DFT results

1. decomposition of HCHO* to CH<sub>2</sub>* + O* over Rh(111) in the presence of coadsorbed cyclopentadienyl (Cp) at 1.9 nm⁻², slab cell with a surface area of 1.57 nm²: RPBE//rev-vdW-DF2 (remark: the clean surface's cell may differ in width) ΔE<sub>TS</sub> relative to the clean surface (gas-phase reference for both) 0.07 eV
2. elementary step (CH3)2NNH2* + O* ⟶ CH3N(CH2)NH2* + OH* on O-precovered Mo(110) at 10.7 O per nm², 1.12 nm² cell: r2SCAN+rVV10//rev-vdW-DF2 (remark: the same calculation in rev-vdW-DF2 missed its lab check on clean surfaces' barriers; the layer has a lower arrangement that the search missed; the layer rearranges into a higher form than its reference, and a lower one may exist) ΔE<sub>TS</sub> relative to the clean surface (gas-phase reference for both) 1.02 eV
3. decomposition of HCOOH* to CHOH* + O* over Ir(111) in the presence of coadsorbed cyclopentadienyl (Cp) at 1.9 nm⁻², slab cell with a surface area of 1.61 nm²: r2SCAN+rVV10//rev-vdW-DF2 (remark: the same calculation in rev-vdW-DF2 missed its lab check on clean surfaces' barriers; the layer has a lower arrangement that the search missed; the clean surface's cell may differ in width) ΔE<sub>TS</sub> relative to the clean surface (gas-phase reference for both) -0.01 eV
4. bond scission HCOOH(a) → HCOO(a) + H(a) on Ru(10-15) with an ethylbenzene adlayer of 1.8 molecules/nm², 1.69 nm² cell, PhEt: ethylbenzene: RPBE//rev-vdW-DF2 (remark: the clean surface's cell may differ in width) ΔE<sub>TS</sub> relative to the clean surface (gas-phase reference for both) 0.36 eV
5. SiH<sub>3</sub>CH<sub>3</sub>* → SiH<sub>2</sub>CH<sub>3</sub>* + H* step on Ni/Si-terminated NiSi(111) carrying 0.6 preadsorbed 1,4-diisopropyl-1,4-diazabutadiene (iPr-dad) ligands per nm², 1.54 nm² cell, iPr-dad: 1,4-diisopropyl-1,4-diazabutadiene: optB88-vdW//rev-vdW-DF2 (remark: the same calculation in rev-vdW-DF2 missed its lab check on clean surfaces' barriers; the saddle is mainly another motion than the bond's breaking; the clean surface's cell may differ in width; it binds differently on the clean surface) ΔE<sub>TS</sub> relative to the clean surface (gas-phase reference for both) -0.05 eV